Q: What does ωB97X-D3(BJ) give for gaseous Ru(allyl)2(CO)2⁺ (doublet, cation of: bis(allyl)dicarbonylruthenium)?
A: The lowest Hirshfeld spin population on one allyl ligand is 0.12, the highest Hirshfeld spin population on one allyl ligand is 0.22, the lowest net spin Nα − Nβ on one CO ligand (Hirshfeld partitioning) is 0.01 and the highest Hirshfeld spin population among the CO ligands is 0.04.